{"formula": "In3VF6", "sg": "Pnnm", "xc": "r2SCAN+U", "net moment [μB/atom]": 0.2}
{"formula": "monoclinic CrCaP2O7", "sg": "P21/c, no. 14", "xc": "r2SCAN+U", "nearest neighbours (P–O) [Å]": 1.50, "nearest neighbours (Cr–O) [Å]": 2.06, "nearest neighbours (Ca–O) [Å]": 2.30}
{"formula": "rhombohedral Al2Au4ScCa", "sg": "R-3m, no. 166", "xc": "r2SCAN", "resistivity times mean free path along worst axis [×10⁻¹⁶ Ω m²]": 17.3}
{"formula": "orthorhombic CrCdCs2S4", "sg": "Fddd, no. 70", "xc": "HSE06", "computed band gap [eV]": 2.4}
{"formula": "orthorhombic RhSc3B7", "sg": "Cmcm, no. 63", "xc": "r2SCAN", "plasma frequency [eV]": 2.48, "rms Fermi velocity [×10⁵ m/s]": 3.00, "resistivity times mean free path [×10⁻¹⁶ Ω m²]": 25.6, "lowest plasma frequency [eV]": 2.12, "highest plasma frequency [eV]": 3.05, "resistivity times mean free path along best axis [×10⁻¹⁶ Ω m²]": 18.5}
{"formula": "trigonal V2FeAg2RbO8", "sg": "P-3, no. 147", "xc": "r2SCAN+U", "hole mass (in the ab plane) [m_e]": 3.2, "hole mass (along c) [m_e]": 26}
{"formula": "rhombohedral ScCu3Se3", "sg": "R-3, no. 148", "xc": "r2SCAN shifted to the HSE06 gap", "refractive index at long wavelengths": 3.19, "electronic permittivity": 10.2, "refractive index at 589 nm": 3.93, "birefringence at long wavelengths": 0.236, "birefringence at 589 nm": 0.039, "onset of direct absorption at 1 per μm [eV]": 1.92}
{"formula": "triclinic MoSrON2", "sg": "P1, no. 1", "xc": "r2SCAN", "bulk over shear modulus": 1.84, "longitudinal sound speed [km/s]": 6.08, "transverse sound speed [km/s]": 3.41, "mean sound speed [km/s]": 3.80, "Debye temperature [K]": 480, "minimum lattice thermal conductivity [W/(m K)]": 1.3}
{"formula": "triclinic Ag6SeSCl2", "sg": "P1, no. 1", "xc": "r2SCAN", "hole mass (at 24° from the normal to the ac plane) [m_e]": 1.0, "hole mass (at 11° from [101]) [m_e]": 2.0, "hole mass (at 20° from [11−1]) [m_e]": 2.7}
{"formula": "rhombohedral TiZrN2", "sg": "R-3m, no. 166", "xc": "r2SCAN", "states at the Fermi level [per eV per atom]": 0.39}
{"formula": "monoclinic Sn2Au3Rb2", "sg": "P21/c, no. 14", "xc": "r2SCAN", "energy of formation [eV/atom]": -0.3}
{"formula": "rhombohedral WScRa2O6", "sg": "R-3m, no. 166", "xc": "HSE06", "sizes of the largest moments within atomic spheres (W) [μB]": 0.42}
{"formula": "monoclinic C16H12CoO6", "sg": "P21/c, no. 14", "xc": "r2SCAN+rVV10", "energy above hull [meV/atom]": 219, "cohesive energy [eV/atom]": 5.29, "density [g/cm³]": 1.81}
{"formula": "monoclinic VAgBaTe3", "sg": "P21/m, no. 11", "xc": "r2SCAN+rVV10", "net moment [μB/atom]": 0.3}
{"formula": "cubic AuPdZrMg", "sg": "F-43m, no. 216", "xc": "r2SCAN", "states at Fermi level with spin-orbit coupling [per eV per atom]": 0.60}
{"formula": "MoMnNi14", "sg": "P4/mmm", "xc": "r2SCAN", "volume [Å³/atom]": 11}